Computed values

At the PBEsol level, the band of the antisymmetric Si-O stretch of O bonded to two Si (one mode per cell) at the reacting site before the step O-SiMe3* + [AlMe2(OiPr)]2 → O-Al2Me3(OiPr)2* + SiMe4 (earlier: SiMe3(NMe2) binds at O-H and loses NMe2 as HNMe2) on OH-terminated α-cristobalite SiO2(101) with 4.9 single Si-OH groups per nm² (A_cell = 1.6 nm²) (remark: not checked against measurements) shows an absolute IR intensity A per cell (E-field perpendicular to the surface) of 340 km/mol. According to rev-vdW-DF2, the band of the rock of CH3 bonded to Al (the higher in wavenumber of 2 such; one mode per cell) at the reacting site after the step Si-H* + AlMe3 → Si-AlMe2* + CH4 on H/Si(100)-(2×1) at 1 ML coverage (one H on each dimerized Si) (A_cell = 1.2 nm²) (remark: not checked against measurements; the product may have lower forms) has an absolute IR intensity A per cell (E-field perpendicular to the surface) of 76 km/mol. At the rev-vdW-DF2 level, the band of the wag of NH2 bonded to Hf and Si (the 3rd highest in wavenumber of 3 such; one mode per cell) at the reacting site after the step N-HfCl3* + N2H4 → N-HfCl2(NHNH2)* + HCl (earlier: HfCl4 binds at N-H and loses Cl as HCl) on β-Si3N4(0001) with 6.0 NH2 and 6.0 NH per nm² (1.5 nm² cell) (remark: not checked against measurements; the product may have lower forms; less sure, as it couples to atoms that were held) shows an absolute IR intensity A per cell (E-field perpendicular to the surface) of 3.2 km/mol. At the rev-vdW-DF2 level, the band of the O-H stretch of hydrogen-bonded OH bonded to Ga and In (one mode per cell) at the reacting site before the step O-SiH3* + H2O → O-SiH2(OH)* + H2 (earlier: SiH3(NiPr2) binds at O-H and loses NiPr2 as HNiPr2) on amorphous InGaZnO4 surface carrying 6.9 × 10¹⁴ OH/cm² (A_cell = 1.2 nm²) (remark: not checked against measurements; one small patch, and a learned potential made the glass) shows an absolute IR intensity A per cell (E-field perpendicular to the surface) of 8.2 km/mol.